First-principles data

Calculations on FeCoB2 (Pmn21) ((010) in-plane biaxial strain of -0.75%) with DFT (PBEsol) yield a density of states within about 0.2 eV of the Fermi energy of 0.615 states/eV per atom, a spin polarization around the Fermi energy of -66.27 %, a maximum local spin moment of 1.126 Bohr magnetons, an E_strain of 1.164 meV per atom and an average in-plane stress (σxx + σyy)/2 (tensile > 0) of -3.373 GPa.
With r2SCAN meta-GGA, we obtain for Si4GeC3 (P-43m) (remark: doubtful) a density of states within about 0.2 eV of the Fermi energy of 0.079 states/eV per atom.